First-principles data

At the r2SCAN+rVV10 level, Rb3GdF6 in P-3m1 shows an average volume per atom of 19.1 A^3/atom.
According to r2SCAN meta-GGA, MgAuIn in F-43m has an average volume per atom of 22.4 A^3/atom.